Calculations on a tetragonal InGaP2(112) [zincblende (110)]/monoclinic XeF4(10-2) junction with r2SCAN+rVV10 with HSE06 band edges yield a valence offset (film less substrate) of 1.30 eV and a conduction offset (film less substrate) of -1.57 eV. Calculations on a tetragonal AgGaSe2(101)/orthorhombic CaNb2O4(100) junction with r2SCAN+rVV10 with HSE06 band edges yield a valence offset (film less substrate) of -0.96 eV and a conduction offset (film less substrate) of -1.67 eV. With r2SCAN+rVV10 with HSE06 band edges, we obtain for I-42d CuAlSe2(110) on F-43m ScNiBi(110) a valence offset (film less substrate) of -1.26 eV and a conduction offset (film less substrate) of 0.84 eV. Calculations on Cmc21 BaMgF4(010) on F-43m SiGe(110) with r2SCAN+rVV10 with HSE06 band edges yield a valence offset (film less substrate) of -7.91 eV and a conduction offset (film less substrate) of 0.55 eV.